Simulation summary

a freestanding HfO₂ membrane with (100) faces and 8 cation layers, derived from the tetragonal P42/nmc polymorph (indexed on a 3.6 × 3.6 × 5.2 Å cell, with 3 NH3 taken up on each face per 37 Å² cell) was studied in r2SCAN+rVV10 (remark: not checked against measurements; some molecules are loosely bound and turn easily; sensitive to the arrangement of H), where its average bond length d_avg in cation layer 7 counted from the side where the vacuum level is higher equals 2.153 angstrom and its average bond length d_avg in cation layer 8 counted from the side where the vacuum level is higher equals 2.120 angstrom.

Within r2SCAN+rVV10, a polar o-phase (Pca21) Hf₀.₅Zr₀.₅O₂ (101) film with 8 layers of metal ions and vacuum on both sides (polar axis c, Hf and Zr in alternate planes, 1×2 cell, with 1 × (OH⁻ added on the positive face and H⁺ added on the negative face) per 74 Å² cell) (remark: not checked against measurements) is found to have a mean bond length in cation plane 7 from the P+ surface of 2.129 angstrom and a mean bond length in cation plane 8 from the P+ surface of 2.076 angstrom.

a polar o-phase (Pca21) ZrO₂ (011) film with 8 layers of metal ions and vacuum on both sides (polar axis c, 1×2 cell, with 3 × (F⁻ added on the positive face and O replaced by F on the negative face) per 76 Å² cell) was studied in r2SCAN+rVV10 (remark: not checked against measurements; it may have no barrier to the lower form; only metastable), where its mean bond length in cation plane 7 from the P+ surface equals 2.141 angstrom and its mean bond length in cation plane 8 from the P+ surface equals 2.064 angstrom.